At the DFT-r2SCAN level, Er3Cu4Sn4 in #12 shows a free-carrier plasma frequency of 3.16 eV, a square root of the mean-square Fermi velocity of 6.10 ×10⁵ m/s, a product of electrical resistivity ρ and carrier mean free path λ of 32.4 ×10⁻¹⁶ Ω m², a minimum plasma energy ħω_p of 2.49 eV, a largest principal plasma frequency of 3.85 eV and a ρλ product along the best axis of 23.4 ×10⁻¹⁶ Ω m². According to DFT-r2SCAN, Nb14MoGa in #123 has a free-carrier plasma frequency of 5.18 eV, a square root of the mean-square Fermi velocity of 3.95 ×10⁵ m/s, a product of electrical resistivity ρ and carrier mean free path λ of 7.70 ×10⁻¹⁶ Ω m², a minimum plasma energy ħω_p of 5.15 eV, a largest principal plasma frequency of 5.24 eV and a ρλ product along the best axis of 7.35 ×10⁻¹⁶ Ω m². At the DFT-r2SCAN level, ordered LaIr2Ga1.5Al0.5 in #115 shows a free-carrier plasma frequency of 3.78 eV, a square root of the mean-square Fermi velocity of 5.14 ×10⁵ m/s, a product of electrical resistivity ρ and carrier mean free path λ of 18.3 ×10⁻¹⁶ Ω m², a minimum plasma energy ħω_p of 3.25 eV, a largest principal plasma frequency of 4.02 eV and a ρλ product along the best axis of 16.2 ×10⁻¹⁶ Ω m². At the DFT-r2SCAN level, MnAu6Al2 in #12 shows a free-carrier plasma frequency of 4.63 eV, a square root of the mean-square Fermi velocity of 7.47 ×10⁵ m/s, a product of electrical resistivity ρ and carrier mean free path λ of 18.4 ×10⁻¹⁶ Ω m², a minimum plasma energy ħω_p of 2.89 eV, a largest principal plasma frequency of 5.91 eV and a ρλ product along the best axis of 11.7 ×10⁻¹⁶ Ω m². According to DFT-r2SCAN, Lu4Os7Ge6 in Im-3m has a free-carrier plasma frequency of 2.50 eV, a square root of the mean-square Fermi velocity of 2.08 ×10⁵ m/s, a product of electrical resistivity ρ and carrier mean free path λ of 18.9 ×10⁻¹⁶ Ω m² and a transport spin polarisation of -11 %. According to DFT-r2SCAN, ScMgNiCu in #216 has a free-carrier plasma frequency of 6.11 eV, a square root of the mean-square Fermi velocity of 5.97 ×10⁵ m/s and a product of electrical resistivity ρ and carrier mean free path λ of 8.11 ×10⁻¹⁶ Ω m². According to r2SCAN+rVV10, La4As3Se in #47 has a free-carrier plasma frequency of 3.28 eV, a square root of the mean-square Fermi velocity of 6.73 ×10⁵ m/s, a product of electrical resistivity ρ and carrier mean free path λ of 31.2 ×10⁻¹⁶ Ω m², a minimum plasma energy ħω_p of 3.21 eV, a largest principal plasma frequency of 3.38 eV and a ρλ product along the best axis of 29.8 ×10⁻¹⁶ Ω m². According to r2SCAN+rVV10, Ta2Te3 in #12 has a free-carrier plasma frequency of 1.64 eV, a square root of the mean-square Fermi velocity of 2.90 ×10⁵ m/s, a product of electrical resistivity ρ and carrier mean free path λ of 55.3 ×10⁻¹⁶ Ω m², a minimum plasma energy ħω_p of 1.17 eV, a largest principal plasma frequency of 1.88 eV and a ρλ product along the best axis of 43.0 ×10⁻¹⁶ Ω m². According to DFT-r2SCAN, La2PdAu3Sn4 in P-4m2 has a free-carrier plasma frequency of 4.27 eV, a square root of the mean-square Fermi velocity of 6.34 ×10⁵ m/s, a product of electrical resistivity ρ and carrier mean free path λ of 18.2 ×10⁻¹⁶ Ω m², a minimum plasma energy ħω_p of 3.33 eV, a largest principal plasma frequency of 4.67 eV and a ρλ product along the best axis of 15.1 ×10⁻¹⁶ Ω m². At the DFT-r2SCAN level, Ag4SeF in #11 shows a free-carrier plasma frequency of 2.38 eV, a square root of the mean-square Fermi velocity of 4.04 ×10⁵ m/s, a product of electrical resistivity ρ and carrier mean free path λ of 38.5 ×10⁻¹⁶ Ω m², a minimum plasma energy ħω_p of 1.60 eV, a largest principal plasma frequency of 2.73 eV and a ρλ product along the best axis of 27.1 ×10⁻¹⁶ Ω m². At the DFT-r2SCAN level, LaAu3Zn9 in #12 shows a free-carrier plasma frequency of 4.48 eV, a square root of the mean-square Fermi velocity of 5.63 ×10⁵ m/s, a product of electrical resistivity ρ and carrier mean free path λ of 15.2 ×10⁻¹⁶ Ω m², a minimum plasma energy ħω_p of 4.08 eV, a largest principal plasma frequency of 5.15 eV and a ρλ product along the best axis of 12.8 ×10⁻¹⁶ Ω m². At the DFT-r2SCAN level, Mg3TcN4 in #31 shows a free-carrier plasma frequency of 0.48 eV, a square root of the mean-square Fermi velocity of 0.65 ×10⁵ m/s, a product of electrical resistivity ρ and carrier mean free path λ of 161 ×10⁻¹⁶ Ω m², a minimum plasma energy ħω_p of 0.31 eV, a largest principal plasma frequency of 0.62 eV and a ρλ product along the best axis of 96.9 ×10⁻¹⁶ Ω m². According to DFT-r2SCAN, Rh6IrAl in #123 has a free-carrier plasma frequency of 5.10 eV, a square root of the mean-square Fermi velocity of 4.21 ×10⁵ m/s, a product of electrical resistivity ρ and carrier mean free path λ of 8.88 ×10⁻¹⁶ Ω m², a minimum plasma energy ħω_p of 3.66 eV, a largest principal plasma frequency of 5.69 eV and a ρλ product along the best axis of 7.47 ×10⁻¹⁶ Ω m². At the DFT-r2SCAN level, Hf2MoB2 in #127 shows a free-carrier plasma frequency of 4.79 eV, a square root of the mean-square Fermi velocity of 5.07 ×10⁵ m/s, a product of electrical resistivity ρ and carrier mean free path λ of 11.4 ×10⁻¹⁶ Ω m², a minimum plasma energy ħω_p of 4.08 eV, a largest principal plasma frequency of 5.96 eV and a ρλ product along the best axis of 7.28 ×10⁻¹⁶ Ω m². At the DFT-r2SCAN level, CaFeNiAs2 in #119 shows a free-carrier plasma frequency of 2.02 eV, a square root of the mean-square Fermi velocity of 2.65 ×10⁵ m/s, a product of electrical resistivity ρ and carrier mean free path λ of 33.5 ×10⁻¹⁶ Ω m², a minimum plasma energy ħω_p of 1.30 eV, a largest principal plasma frequency of 2.30 eV and a ρλ product along the best axis of 26.0 ×10⁻¹⁶ Ω m². According to DFT-r2SCAN, Mo3Fe2N in P4132 has a free-carrier plasma frequency of 1.64 eV, a square root of the mean-square Fermi velocity of 1.38 ×10⁵ m/s, a product of electrical resistivity ρ and carrier mean free path λ of 29.2 ×10⁻¹⁶ Ω m² and a transport spin polarisation of -2 %. According to DFT-r2SCAN, YIn2 in #74 has a free-carrier plasma frequency of 3.97 eV, a square root of the mean-square Fermi velocity of 5.12 ×10⁵ m/s, a product of electrical resistivity ρ and carrier mean free path λ of 17.1 ×10⁻¹⁶ Ω m², a minimum plasma energy ħω_p of 3.63 eV, a largest principal plasma frequency of 4.40 eV and a ρλ product along the best axis of 13.4 ×10⁻¹⁶ Ω m². At the DFT-r2SCAN level, PrRhIn in #189 shows a free-carrier plasma frequency of 3.33 eV, a square root of the mean-square Fermi velocity of 3.65 ×10⁵ m/s, a product of electrical resistivity ρ and carrier mean free path λ of 17.6 ×10⁻¹⁶ Ω m², a minimum plasma energy ħω_p of 2.81 eV, a largest principal plasma frequency of 4.18 eV and a ρλ product along the best axis of 11.4 ×10⁻¹⁶ Ω m². At the DFT-r2SCAN level, AgAuP4 in Cmmm shows a free-carrier plasma frequency of 4.33 eV, a square root of the mean-square Fermi velocity of 7.67 ×10⁵ m/s, a product of electrical resistivity ρ and carrier mean free path λ of 21.7 ×10⁻¹⁶ Ω m², a minimum plasma energy ħω_p of 3.26 eV, a largest principal plasma frequency of 5.05 eV and a ρλ product along the best axis of 17.0 ×10⁻¹⁶ Ω m². According to DFT-r2SCAN, Y2Ni2Ir5 in #166 has a free-carrier plasma frequency of 2.95 eV, a square root of the mean-square Fermi velocity of 2.41 ×10⁵ m/s, a product of electrical resistivity ρ and carrier mean free path λ of 15.2 ×10⁻¹⁶ Ω m², a minimum plasma energy ħω_p of 2.28 eV, a largest principal plasma frequency of 3.23 eV and a ρλ product along the best axis of 13.1 ×10⁻¹⁶ Ω m². According to DFT-r2SCAN, Ba2Pd12Si7 in #174 has a free-carrier plasma frequency of 2.51 eV, a square root of the mean-square Fermi velocity of 3.13 ×10⁵ m/s, a product of electrical resistivity ρ and carrier mean free path λ of 26.6 ×10⁻¹⁶ Ω m², a minimum plasma energy ħω_p of 2.08 eV, a largest principal plasma frequency of 3.21 eV and a ρλ product along the best axis of 17.8 ×10⁻¹⁶ Ω m². At the DFT-r2SCAN level, LaSn4 in #74 shows a free-carrier plasma frequency of 4.27 eV, a square root of the mean-square Fermi velocity of 6.73 ×10⁵ m/s, a product of electrical resistivity ρ and carrier mean free path λ of 19.5 ×10⁻¹⁶ Ω m², a minimum plasma energy ħω_p of 4.01 eV, a largest principal plasma frequency of 4.57 eV and a ρλ product along the best axis of 17.8 ×10⁻¹⁶ Ω m². According to DFT-r2SCAN, BaCa2Mg3 in P4/mmm has a free-carrier plasma frequency of 3.91 eV, a square root of the mean-square Fermi velocity of 4.50 ×10⁵ m/s, a product of electrical resistivity ρ and carrier mean free path λ of 17.3 ×10⁻¹⁶ Ω m², a minimum plasma energy ħω_p of 3.28 eV, a largest principal plasma frequency of 4.19 eV and a ρλ product along the best axis of 15.1 ×10⁻¹⁶ Ω m². According to DFT-r2SCAN, Ba2CaAu2 in #127 has a free-carrier plasma frequency of 2.58 eV, a square root of the mean-square Fermi velocity of 3.51 ×10⁵ m/s, a product of electrical resistivity ρ and carrier mean free path λ of 27.5 ×10⁻¹⁶ Ω m², a minimum plasma energy ħω_p of 2.47 eV, a largest principal plasma frequency of 2.78 eV and a ρλ product along the best axis of 24.2 ×10⁻¹⁶ Ω m². According to DFT-r2SCAN, TiMn2As4 in #12 has a free-carrier plasma frequency of 2.80 eV, a square root of the mean-square Fermi velocity of 3.63 ×10⁵ m/s, a product of electrical resistivity ρ and carrier mean free path λ of 25.0 ×10⁻¹⁶ Ω m², a minimum plasma energy ħω_p of 1.35 eV, a largest principal plasma frequency of 3.36 eV and a ρλ product along the best axis of 17.2 ×10⁻¹⁶ Ω m². According to DFT-r2SCAN, Ba8RhPd5 in #82 has a free-carrier plasma frequency of 2.15 eV, a square root of the mean-square Fermi velocity of 3.03 ×10⁵ m/s, a product of electrical resistivity ρ and carrier mean free path λ of 34.2 ×10⁻¹⁶ Ω m², a minimum plasma energy ħω_p of 2.11 eV, a largest principal plasma frequency of 2.18 eV and a ρλ product along the best axis of 33.6 ×10⁻¹⁶ Ω m². At the DFT-r2SCAN level, AuInSn in #216 shows a free-carrier plasma frequency of 6.75 eV, a square root of the mean-square Fermi velocity of 11.7 ×10⁵ m/s and a product of electrical resistivity ρ and carrier mean free path λ of 13.1 ×10⁻¹⁶ Ω m². According to DFT-r2SCAN, YRh2Al10 in #63 has a free-carrier plasma frequency of 2.62 eV, a square root of the mean-square Fermi velocity of 3.67 ×10⁵ m/s, a product of electrical resistivity ρ and carrier mean free path λ of 29.4 ×10⁻¹⁶ Ω m², a minimum plasma energy ħω_p of 2.19 eV, a largest principal plasma frequency of 2.97 eV and a ρλ product along the best axis of 22.6 ×10⁻¹⁶ Ω m². At the DFT-r2SCAN level, Y2PdSi3 in #44 shows a free-carrier plasma frequency of 3.78 eV, a square root of the mean-square Fermi velocity of 4.82 ×10⁵ m/s, a product of electrical resistivity ρ and carrier mean free path λ of 18.1 ×10⁻¹⁶ Ω m², a minimum plasma energy ħω_p of 3.47 eV, a largest principal plasma frequency of 4.13 eV and a ρλ product along the best axis of 14.7 ×10⁻¹⁶ Ω m². According to DFT-r2SCAN, HfNi4Pd in #216 has a free-carrier plasma frequency of 3.11 eV, a square root of the mean-square Fermi velocity of 2.29 ×10⁵ m/s, a product of electrical resistivity ρ and carrier mean free path λ of 14.2 ×10⁻¹⁶ Ω m² and a transport spin polarisation of -13 %. According to DFT-r2SCAN, ZrMnAs in #62 has a free-carrier plasma frequency of 2.19 eV, a square root of the mean-square Fermi velocity of 2.20 ×10⁵ m/s, a product of electrical resistivity ρ and carrier mean free path λ of 24.9 ×10⁻¹⁶ Ω m², a minimum plasma energy ħω_p of 2.10 eV, a largest principal plasma frequency of 2.26 eV and a ρλ product along the best axis of 23.9 ×10⁻¹⁶ Ω m². According to DFT-r2SCAN, SrNi2Ir3 in #191 has a free-carrier plasma frequency of 4.78 eV, a square root of the mean-square Fermi velocity of 3.83 ×10⁵ m/s, a product of electrical resistivity ρ and carrier mean free path λ of 9.13 ×10⁻¹⁶ Ω m², a minimum plasma energy ħω_p of 4.11 eV, a largest principal plasma frequency of 5.09 eV and a ρλ product along the best axis of 8.51 ×10⁻¹⁶ Ω m².